r2SCAN+U predicts that ZnCrF6 [R-3] has an average spin moment per Cr atom including induced moments of 2 μB. r2SCAN predicts that CaRuO4 [Pbcn] has an average spin moment per Ru atom including induced moments of 2 μB. r2SCAN gives Y2MoCrC3 [Cm] an average spin moment per Cr atom including induced moments of 0.90 μB. r2SCAN+U gives CrGeO$_6$V [P4$_2$nm] an average spin moment per Cr atom including induced moments of 3 μB.